{"compound": "ErNaO2", "space_group": "#15", "system": "Na_{Er} center, Wyckoff position 4e (0, 0.31, 0.25), at the chemical potential limit most favorable to the defect", "method": "r2SCAN with HSE06 band edges", "remark": "further charges may be stable", "defect formation energy of the -1 charge state for E_F at the valence band edge [eV]": 2.76, "defect formation energy of the -2 charge state for E_F at the valence band edge [eV]": 4.37}
{"compound": "IrLaCa2", "space_group": "#38", "method": "r2SCAN+rVV10", "basal spacing of the crystal [Å]": 8.02, "closest atomic contact between neighboring layers [Å]": 3.96}